Computed values

TaSeTe (P3m1) | DFT-LDA (remark: doubtful: it includes the strain energy of another functional's geometry) | E$_{form}$ -0.54 eV per atom
Bi3Te2Se2 (C2/m) | GGA-PBEsol | E$_{form}$ -0.24 eV per atom
intermetallic YZrTiNi$_{9}$ (R3m) | r²SCAN | E$_{form}$ -0.36 eV per atom
Zr$_{3}$TiB$_{2}$ (zirconium titanium boride) (Cm) | r²SCAN | E$_{form}$ -0.47 eV per atom
BaGaAlSeS$_{3}$ (Aem2) | r2SCAN+D3(BJ) (remark: doubtful: it includes the strain energy of another functional's geometry) | E$_{form}$ -1.56 eV per atom
BaGa4O7 (P63/m) | HSE | E$_{form}$ -2.18 eV per atom
Cu$_{2}$ZnIn$_{2}$Se$_{2}$S$_{3}$ (Cm) | GGA-PBEsol | E$_{form}$ -0.51 eV per atom
intermetallic Fe$_{4}$RuCo$_{4}$Ni (Pm) | MACE-MPA-0 (machine-learned potential) | E$_{form}$ 0.05 eV per atom
Sr3Ga2As4 (C2/m) | PET-OMat-S (machine-learned potential) | E$_{form}$ -0.81 eV per atom
SrCuP (P-6m2) | PET-OMat-S (machine-learned potential) | E$_{form}$ -0.81 eV per atom
ZrInAl2 (I-4m2) | OFR2 (remark: doubtful: it includes the strain energy of another functional's geometry) | E$_{form}$ -0.39 eV per atom
GaSF (P3m1) | HSE06+D3(BJ) (remark: doubtful: it includes the strain energy of another functional's geometry) | E$_{form}$ -1.60 eV per atom